DFT results

- Zr2Pt2In in P4/mbm: DFT-r2SCAN volume 19.5 Å³ per atom
- Au14GaGe in Amm2, No. 38: DFT-r2SCAN volume 17.5 Å³ per atom
- Cs2Sn3Se7 in C2/c, No. 15: r2SCAN+rVV10 volume 44.7 Å³ per atom
- Ba2SrRuO6 in Fm-3m, No. 225: DFT-r2SCAN volume 15.6 Å³ per atom